HISS gives Al(0001) surface in R-3m (14.0 Å film) (remark: doubtful: it includes the strain energy of another functional's geometry) a γ_surf of 0.87 J/m^2. Measurements on Al (fcc, Fm-3m) find a mean surface energy of 1.14 J/m².

HSE06 gives Cu4TiTe4 in I-42m a computed band gap of 1.60 eV.

PBEsol gives a neutral Mn self-interstitial (Mn_i) in RaMnTeO6 in P312 (27-atom cell) a computed occupied-unoccupied gap of 0.000 eV.

r2SCAN gives Sn substituting for Al (Sn_Al) in Hf2Ni4ZnAl in P-3m1 (1 in 4) a density of states N(E) averaged over approximately EF ± 0.4 eV of 0.561 states/eV per atom.

PBEsol gives ScRh3(111) surface in Pm-3m (4.5 Å film) a computed band gap of 0.00 eV.

LDA predicts that Mo substituting for Sn (Mo_Sn) in Sr2SnO4 in P4_2/ncm (1 in 4) (remark: doubtful: differences from other cells or methods may come from unequal k-meshes, smearings or other settings) has a maximum local spin moment of 0.950 Bohr magnetons.

r2SCAN gives Sb substituting for Si (Sb_Si) (site 3 of 3) in Nb2Si3C5 in P3m1 (16.7% Sb) a mean dopant-site bond length (CN = 4) of 2.413 angstrom and an atomic volume change ΔΩ/Ω0 of 11.33 %.

HSE06 gives NpCl3 in P6_3/m a net spin moment of 1.00 μB/atom.

r2SCAN predicts that Cs3RbSc4S8 in R3m has a ΔE_mix vs. R3m CsScS2 and R3m RbScS2 of 3.791 meV per atom.

PBEsol gives Cl substituting for S (Cl_S) (site 3 of 3) in WMoS3Se in Pmc2_1 (1 in 12) a computed max. energy gap near EF of 0.564 eV and a computed occupied-unoccupied gap of 0.000 eV.

PBEsol predicts that SrV2P4O14 in P-1 has a maximum local spin moment of 1.621 Bohr magnetons.

r²SCAN+SOC predicts that As substituting for Ge (As_Ge) in SrMg6Ge2 in P4/mmm (1 in 8) has a density of states N(E) averaged over approximately EF ± 0.4 eV of 0.310 states/eV per atom.

r²SCAN+SOC gives Bi substituting for Ir in TaIrSi in Pnma (1 in 8) a substitutional energy of 7.51 eV.

HSEsol gives the (001) surface of YRuO3 in Pnma (7.7 Å film) a net spin moment of 0.47 μB/atom.

LDA predicts that Mg2Zn3SSe4 in R3m has a computed band gap of 1.59 eV.

HSE06 gives a neutral P-on-Ga antisite (P_Ga) (site 1 of 2) in famatinite-type InGa3P4 (32-atom cell, from the pure elements) (remark: doubtful: it includes the strain energy of another functional's geometry) an E_f of 3.25 eV.

PBEsol gives Na2MoCl2F4 in C2/m a net spin moment of 0.22 μB/atom.

optB88-vdW gives a (010)-oriented film of VRh5 (about 11 Å thick) a WF of 5.07 eV.

r²SCAN+rVV10 predicts that the (110) surface of MnGa2O4 in C2/m (5.7 Å film) (remark: not the ground state) has an electron affinity (EA) of 3.85 eV.

r2SCAN gives Co2PtNi4 in Imm2 a density of states N(E) averaged over approximately EF ± 0.2 eV of 0.959 states/eV per atom, a spin polarisation of the electronic states near the Fermi level of -67.99 % and a maximum local spin moment of 2.006 Bohr magnetons.

HISS predicts that Pd5Ag2(001) surface in C2/c (10.7 Å film) has a computed band gap of 0.00 eV.

r2SCAN predicts that a (100)-oriented film of RhCo2Pt (about 7 Å thick) has a density of states N(E) averaged over approximately EF ± 0.2 eV of 0.961 states/eV per atom, a spin polarisation of the electronic states near the Fermi level of -52.31 % and a maximum local spin moment of 2.141 Bohr magnetons.

r2SCAN predicts that HgBa2CuO4 in P4/mmm has a lattice constant a of 3.887 angstrom and a c lattice constant of 9.656 angstrom. Experiment gives it a = 3.878, c = 9.507 Å.

SevenNet-l3i5+D3(BJ) (machine-learned potential) predicts that a two-dimensional (2D) nanosheet of PtS2Cl2 in C2/m (1 layer) has a cleavage energy of 0.23 J/m^2.

r²SCAN+rVV10+SOC predicts that Cu substituting for Pd (Cu_Pd) in CaPdRuGe2 in I-4m2 (1 in 5) has a density of states N(E) averaged over approximately EF ± 0.4 eV of 0.415 states/eV per atom.

HSE06 gives Ni6Au2Sn9Pb3 in Pm (remark: doubtful: it includes the strain energy of another functional's geometry) an E_form of -0.14 eV/atom.

r2SCAN gives Nb substituting for Cu (Nb_Cu) in T′-La2CuO4 (1 in 5) a density of states N(E) averaged over approximately EF ± 0.4 eV of 0.159 states/eV per atom.

HSE06 predicts that Sn substituting for Sb (site 4 of 4) in Ga5AlAs2Sb4 in Pmm2 (1 in 8) (remark: doubtful: it includes the strain energy of another functional's geometry) has a substitutional energy of 1.10 eV.

LDA predicts that S substituting for Cl (S_Cl) (site 2 of 4) in Sc5CCl8 in C2/m (1 in 16) (remark: doubtful: it includes the strain energy of another functional's geometry) has a substitutional energy of 0.66 eV.

SCAN+rVV10 gives As substituting for Mo (As_Mo) in 2H-MoTe2 in P6_3/mmc (1 in 8) a substitutional energy of 2.97 eV.

HSE06 gives TiRu5Si4(101) surface in P4/mmm (11.5 Å film) a computed band gap of 0.00 eV.

PBEsol gives Bi substituting for Se (Bi_Se) (site 1 of 3) in Mg2Cd3Se5 in I-4m2 (1 in 25) a substitutional energy of 2.72 eV.